First-principles data

One impact of a neutral 25 eV Ne atom on clean Si(100) (p(2×2), buckled dimers) (at normal incidence, aiming point 0.1 Å from the highest Si atom, line of incidence 0.10 Å from surface Si and 1.82 Å from Si at a depth of 1.4 Å, substrate at 0 K) was studied in r²SCAN molecular dynamics (remark: not checked against measurements; the slab is thin for this impact; one trajectory, not a mean), where its kinetic energy of the reflected Ne equals 0.90 eV, its share of its energy that the reflected Ne keeps equals 3.6 %, its exit angle of the reflected Ne (from the normal) equals 33 degrees and its scattering angle of the reflected Ne (from its incident direction) equals 147 degrees.